We ran r2SCAN+rVV10 on the reaction AlCH3(g) → AlCH3* (adsorption of a growth species) on clean Al-adatom AlN(000-1)-(2×2) surface (1.00 nm² cell) (remark: not checked against measurements) and found that its E_ads (negative for exothermic adsorption) is -4.32 eV.
We ran r2SCAN+rVV10 on the reaction CCl4(g) → CCl3* + Cl* (dissociative adsorption; CCl3 goes to the As atom and Cl to the In atom) at a threefold atom at the trench's edge and the dimer atom that it bears (bare In and bare As) on clean InAs(001)-(2×4)β2 (2.96 nm² cell) (remark: this method missed its lab check on barriers; its electronic state is in doubt) and found that its Ea from the adsorbed state is 0.47 eV, its ETS − E(separated reactants) is -0.06 eV, its backward reaction barrier is 2.13 eV and its overall reaction barrier, maximum energy rise from any state to a subsequent state is 0.47 eV.